* Fm-3m Cu(100) grown on P63mc BeO(10-10): r2SCAN+rVV10 minimum interfacial distance 2.13 Å, dipole-induced potential shift at the interface 0.677 eV
* Cmcm YGe3(010)/F-43m CdSe(100) interface: r2SCAN+rVV10 with HSE06 band edges (remark: this method failed a lab check: a barrier's change between two metals on one substrate) φBn -0.172 eV, φBp 1.56 eV
* Fm-3m Au(111)/Cmcm AgCuS(001) interface: r2SCAN+rVV10 with HSE06 band edges (remark: this method failed a lab check: a barrier's change between two metals on one substrate) φBn 0.783 eV, φBp 0.346 eV
* 1L-GaSe/1L-In2Se3-oct: r2SCAN+rVV10 interlayer binding energy per unit area 12.5 meV/Å^2, interfacial distance 3.50 Å, interface dipole (ID) -0.161 eV
* P63/mmc Lu(10-10) on P-6m2 WC(11-20), fit 4: r2SCAN+rVV10 separation work 3.92 J/m2, minimum interfacial distance 2.15 Å, contact potential difference Φ(Lu) − Φ(WC) -1.12 eV
* P63/mcm Zr5Ge3(10-10) grown on P63/mmc ScAl3C3(0001): r2SCAN+rVV10 minimum interfacial distance 2.27 Å, dipole-induced potential shift at the interface 1.98 eV
* interface of β-AlxIn1−xGaO3 (x = 0.5) with β-(AlxGa1−x)2O3 (x = 0.375), pseudomorphic on β-Ga2O3(010): a dielectric-dependent hybrid+SOC (remark: this method failed a lab check: barrier for holes) band offset VBM(β-Al0.5In0.5GaO3) − VBM(β-Al0.75Ga1.25O3) 0.212 eV
* calcium-ferrite-type CaGa2O4: r²SCAN ρ 5.63 g/cm3, formation energy with respect to competing phases 8 meV per atom, crystal binding energy relative to isolated atoms 5.18 eV per atom
* F-43m ZnTe(110)/Fm-3m NiO(100) interface, fit 2: r2SCAN+rVV10 with HSE06 band edges band offset VBM(ZnTe) − VBM(NiO) 0.416 eV, band offset CBM(ZnTe) − CBM(NiO) -2.18 eV
* R-3c AlF3(10-11)/Pnma LaAsTe(100) interface: r2SCAN+rVV10 with HSE06 band edges band offset VBM(AlF3) − VBM(LaAsTe) -9.94 eV, band offset CBM(AlF3) − CBM(LaAsTe) 0.346 eV
* Pm-3m LaPb3(110) grown on Im-3m Ta(110): r2SCAN+rVV10 separation work 2.28 J/m2, minimum interfacial distance 2.87 Å, contact potential difference Φ(LaPb3) − Φ(Ta) -0.987 eV
* F-43m BeTe(110) grown on I-42d AgAlS2(101): r2SCAN+rVV10 separation work 0.390 J/m2, minimum interfacial distance 2.08 Å, dipole-induced potential shift at the interface -0.394 eV
* Fm-3m Cu(110) grown on Pnma P2O5(100): r2SCAN+rVV10 (remark: this method failed a lab check: work of separation) separation work 0.253 J/m2
* TiN(001) on ThO2(111) (fluorite structure): r2SCAN+rVV10 (remark: this method failed a lab check: a work of adhesion's change between two substrates) ideal work of separation (W_sep) 0.780 J/m2, min(W_sep, 2γ_metal) 0.782 J/m2, contact angle 124 deg
* Immm RbO(001) on I-42d CuInSe2(110): r2SCAN+rVV10 separation work 0.489 J/m2, minimum interfacial distance 3.43 Å, dipole-induced potential shift at the interface -3.07 eV
* C2/m Nb6C5(11-1) grown on Fm-3m Cu(100): r2SCAN+rVV10 separation work 3.10 J/m2, minimum interfacial distance 2.03 Å, contact potential difference Φ(Nb6C5) − Φ(Cu) -0.962 eV
* Pnma K2SO4(100) grown on F-43m ZnSe(110): r2SCAN+rVV10 separation work 0.352 J/m2, minimum interfacial distance 2.00 Å, dipole-induced potential shift at the interface -1.70 eV
* P63/mmc Lu(10-11) grown on Fm-3m Rb2O(100), fit 4: r2SCAN+rVV10 (remark: this method failed a lab check: work of separation) separation work 0.317 J/m2
* P-4m2 Ga2AsP(100) [zincblende (110)] on Fdd2 Sr3As4(010): r2SCAN+rVV10 with HSE06 band edges band offset VBM(Ga2AsP) − VBM(Sr3As4) -0.281 eV, band offset CBM(Ga2AsP) − CBM(Sr3As4) 0.348 eV
* P63/mmc V2AlC(0001)/Pm-3m BaSnO3(100) interface: r2SCAN+rVV10 with HSE06 band edges (remark: this method failed a lab check: a barrier's change between two metals on one substrate) φBn -0.884 eV, φBp 3.47 eV
* Pnma Ru2Si(100) grown on I-42d CaGeN2(110), fit 2: r2SCAN+rVV10 (remark: this method failed a lab check: work of separation) separation work 2.89 J/m2
* Pnnm PtGe2(010) on Pnna SnWO4(010): r2SCAN+rVV10 minimum interfacial distance 1.89 Å, dipole-induced potential shift at the interface 0.917 eV
* P63/mmc WB2(0001)/P21/m V2O5(001) interface: r2SCAN+rVV10 with HSE06 band edges (remark: this method failed a lab check: a barrier's change between two metals on one substrate) φBn 0.246 eV, φBp 2.59 eV
* Pm-3m HoTl(111) on Fm-3m NbN(100), fit 2: r2SCAN+rVV10 separation work 1.83 J/m2, minimum interfacial distance 2.23 Å, contact potential difference Φ(HoTl) − Φ(NbN) -0.276 eV